The band of the Si-O stretch of OH bonded to Si (the higher in wavenumber of 2 such; 2 modes per cell) at the reacting site after the step O-H* + Hf(NEtMe)4 → O-Hf(NEtMe)3* + HNEtMe on a-SiO2 surface at a coverage of 4.1 OH/nm² (in-plane cell area of 1.5 nm²) was studied in r2SCAN+rVV10 (remark: one small patch, and a learned potential made the glass; the product may have lower forms), where its ⟨d⟩ of the stretching bonds equals 1.608 Å, its interatomic force constant along the bond axis, from the Cartesian Hessian equals 28.5 eV/Å² and its contrib. of named motion to band equals 69 %.